monoclinic InSb3Te6 [Pm, no. 6] by r²SCAN+D3(BJ) -> mixing enthalpy with respect to R-3m In2Te3 and R-3m Sb2Te3 -2.848 meV/atom
rhombohedral Ga2ZnCoSc4 [R-3m, no. 166] by r2SCAN meta-GGA -> average DOS within approximately ±0.4 eV of the Fermi level 0.449 states/eV per atom, electron spin polarization in an energy window around E_F 1.22 %, maximum local spin moment 1.676 μ_B
tetragonal In4CuPd [I422, no. 97], (100) surface plane, 13.2 Å slab by r²SCAN+SOC -> average DOS within approximately ±0.2 eV of the Fermi level 0.421 states/eV per atom
Y2Se3 [C2/c] by WC -> CBM effective mass 0.37 m₀
cubic AlPtFeHf [F-43m, no. 216] by DFT (PBEsol) (remark: without LO-TO splitting) -> top zone-centre optical mode 271 1/cm
trigonal FeSrO6I [P312, no. 149], (11-20) surface plane, 7.8 Å slab by DFT (PBEsol) (remark: not the ground state; doubtful: the cell isn't fully relaxed) -> net magnetic moment μ 0.3 μB/atom
monoclinic ZnS [Cm, no. 8], Se incorporated on the Zn sublattice (site 2 of 5), 1 of 15 replaced by MS0 (remark: doubtful: it includes the strain energy of another functional's geometry) -> energy of substitution 3.6 eV
tetragonal PtRh3 [I4/mmm, no. 139], (100) surface plane, 3.8 Å slab by HISS -> average DOS within approximately ±0.2 eV of the Fermi level 1.223 states/eV per atom
monoclinic UCs2O2Cl4 [C2/m, no. 12], neutral O monovacancy, 36 atoms per supercell, pure elements as reference by DFT (PBEsol) -> defect formation energy 4.6 eV
tetragonal Cd2Mg4YLa [P4/mmm, no. 123] by HSE06 hybrid DFT -> elastic stiffness c33 63.94 GPa, elastic stiffness c44 35.34 GPa, highest Gamma-point phonon wavenumber of the calculated cell 234.9 1/cm, mixing enthalpy with respect to P4/mmm LaYCd6 and P4/mmm LaYMg6 15.29 meV/atom, Poisson's ratio ν_H in the Hill approximation 0.245, speed of sound (longitudinal, polycrystalline) 4.119 km/s
Bi2Sb2S3Te3, Cd incorporated on the Bi sublattice in a sheet, 1 of 4 replaced by HSE06 hybrid DFT (remark: doubtful: it includes the strain energy of another functional's geometry) -> energy of substitution -0.2 eV
RbTl3I4 [Cmmm], neutral O interstitial, 32-atom cell, from the pure elements by SevenNet-l3i5 (machine-learned potential) (remark: doubtful) -> defect formation energy 0.2 eV
rhombohedral GeBi2S2Te2 [R3m, no. 160], 2D form, 1 monolayer by r²SCAN+rVV10 (remark: doubtful) -> EA 3.9 eV
orthorhombic ScGe3 [Cmcm, no. 63] by DFT (PBEsol) -> E_form -0.5 eV/atom
trigonal K3Cl2I [P-3m1, no. 164] by DFT (PBEsol) -> directionally averaged hole effective mass (harmonic mean) 1.208 m₀, arithmetic mean of the Voigt and Reuss shear moduli 8.55 GPa, isotropic Young's modulus in the Voigt–Reuss–Hill (VRH) scheme 21.75 GPa, elastic stiffness c11 26.60 GPa, elastic stiffness c12 9.00 GPa
NiPd3Cu2Sn2 [Pmmm] by DFT-LDA -> average DOS within approximately ±0.4 eV of the Fermi level 0.499 states/eV per atom
Mg2Sc6N [Fm-3m], (111) surface, 15.7 Å film by HISS -> theoretical E_gap 0.0 eV
ZrFeRhGa [F-43m] by r2SCAN meta-GGA -> a-axis length 6.153 Å
Y3Sc2In2N7 [Imm2], Pb substituting for In (site 2 of 2), 1 in 4 by AM05 -> theoretical widest band gap in the vicinity of the Fermi level 0.619 eV, theoretical energy gap between occupied and unoccupied states 0.000 eV
orthorhombic AlIn4P4Sb [Imm2, no. 44] by PET-OMat-S (machine-learned potential) -> lowest ω_opt(Γ) (< 0 if imaginary) 35.65 1/cm
tetragonal CuCa2N2 [I4/mmm, no. 139], neutral N on the Cu site, cell size N_atoms = 25 by HSE06 hybrid DFT (remark: doubtful: the average over energy may be far from the value at the Fermi level itself, and can even change the other way) -> average DOS within approximately ±0.4 eV of the Fermi level 0.295 states/eV per atom
tetragonal SnAu2 [I4/mmm, no. 139], (101) surface plane, 17.0 Å slab by PET-OMat-S (machine-learned potential) -> surface energy per unit area 0.6 J/m2
orthorhombic Ag2TeS [Cmc21, no. 36] by optB86b-vdW (remark: doubtful: it includes the strain energy of another functional's geometry) -> E_form 0.0 eV/atom
ScInS3 [Cc], P substituting for S (next to 2 In and 1 Sc), 1 in 18 by DFT-LDA -> total spin moment m_s of the cell 0.990 μ_B, maximum local spin moment 0.636 μ_B